DFT results

Calculations on the reaction SiH3CH3(g) + H* → SiH2CH3* + H2(g) (exchange with a surface group; the two bonds swap partners) at a surface Ge atom on Ge(001)-(2×1):H (lateral cell area of 2.56 nm²) with r2SCAN+rVV10 yield a Si-Ge bond length of the newly formed bond in the product of 2.38 Å.